{"compound": "C11H11FN2OS", "space_group": "P-1", "method": "r2SCAN+rVV10", "first-neighbor distance r(H–N) [Å]": 1.02, "first-neighbor distance r(C–H) [Å]": 1.08, "first-neighbor distance r(C–O) [Å]": 1.22, "first-neighbor distance r(C–N) [Å]": 1.33, "first-neighbor distance r(C–F) [Å]": 1.36, "distance between nearest carbon atoms [Å]": 1.38}
{"compound": "Cs2Y2SeS3", "space_group": "P3m1", "method": "r2SCAN+rVV10", "first-neighbor distance r(Y–S) [Å]": 2.77, "first-neighbor distance r(Y–Se) [Å]": 2.86, "first-neighbor distance r(Cs–S) [Å]": 3.46}
{"compound": "NbO2 (niobium dioxide)", "space_group": "C2", "method": "r²SCAN", "first-neighbor distance r(Nb–O) [Å]": 1.81}
{"compound": "RbK5As2", "space_group": "P3m1", "method": "r2SCAN+rVV10", "first-neighbor distance r(K–As) [Å]": 3.33, "first-neighbor distance r(Rb–K) [Å]": 3.46}
{"compound": "Cu3AuS2", "space_group": "P1", "method": "r²SCAN", "first-neighbor distance r(Cu–S) [Å]": 2.17, "first-neighbor distance r(Au–S) [Å]": 2.36}
{"compound": "MnFeSi4", "space_group": "P4/mmm", "method": "r²SCAN", "distance between nearest silicon atoms [Å]": 2.35, "first-neighbor distance r(Fe–Si) [Å]": 2.36, "first-neighbor distance r(Mn–Si) [Å]": 2.37}
{"compound": "Ba3UHf2O9", "space_group": "P-3m1", "method": "r2SCAN+U", "first-neighbor distance r(Hf–O) [Å]": 2.07, "first-neighbor distance r(U–O) [Å]": 2.23, "first-neighbor distance r(Ba–O) [Å]": 2.98}
{"compound": "Sc4Ru2CuSn", "space_group": "R-3m", "method": "r²SCAN", "first-neighbor distance r(Sc–Cu) [Å]": 2.69, "first-neighbor distance r(Sc–Ru) [Å]": 2.76, "first-neighbor distance r(Sc–Sn) [Å]": 2.91}